First-principles data

| crystal | space group | expt. | method | result |
|---|---|---|---|---|
| PbTa(BF4)F6 | P1 | - | r2SCAN+rVV10 | V/N 14 A^3/atom |
| rhombohedral Li₃Sn | R3̄m, rhombohedral | - | r2SCAN | V/N 18 A^3/atom |
| Ta3Nb4B2C6 | R-3m | - | r2SCAN | ΔH_f -0.7 eV/atom |
| A-site-ordered spinel LiFeCr₄O₈ | - | - | r2SCAN+U | calculated min. direct gap 1.78 eV |
| post-spinel NaMn₂O₄ | - | - | r2SCAN+U | V/N 10 A^3/atom |
| NaTiO(AsO4) | Cmme | - | r2SCAN | D_calc 3.31 g cm⁻³; decomposition energy (negative if stable) 70 meV per atom; cohesive energy 5.10 eV/atom |
| Ba2TiReO6 | R-3m | - | r2SCAN+U | ΔH_f -2.9 eV/atom |
| tetragonal Ba₂InO₃Cl | P4/nmm, tetragonal | - | r2SCAN | D_calc 5.80 g cm⁻³; decomposition energy (negative if stable) -32 meV per atom; cohesive energy 4.91 eV/atom |
| monoclinic La₂PdSe₄ | P2₁/c, monoclinic | - | r2SCAN+rVV10 | calculated band gap 0.7 eV |
| orthorhombic GaTaO₄ | Pnc2, orthorhombic | - | r2SCANh | calculated min. direct gap 5.10 eV; D_calc 8.26 g cm⁻³; decomposition energy (negative if stable) 27 meV per atom |
| tetragonal BaCo₂Se₄ | I4/m, tetragonal | - | r2SCAN | V/N 24 A^3/atom |
| triclinic Al₃RhO₆ | P1̄, triclinic | - | r2SCAN+rVV10 | V/N 9 A^3/atom |
| orthorhombic ScRhGe | Pnma, orthorhombic | - | r2SCAN | ΔH_f -1.1 eV/atom |
| monoclinic LiNiO₂ | P2₁/c, monoclinic | LiNiO2 (rhombohedral CsCl2I type, R-3m): density 4.81 g/cm³ | r2SCAN+U+rVV10 | D_calc 4.89 g cm⁻³; decomposition energy (negative if stable) 7 meV per atom |
| MgIr2Se4 | Fd-3m | - | r2SCAN | compression modulus 96 GPa |
| tetragonal Cs₂InCl₅ | P4/mmm, tetragonal | - | r2SCAN+rVV10 | ΔH_f -2.0 eV/atom |